* monoclinic Zn3S2Se in P2_1, No. 4: DFT (LDA) calculated largest E_g near the Fermi energy 1.531 eV, calculated HOMO-LUMO gap 1.531 eV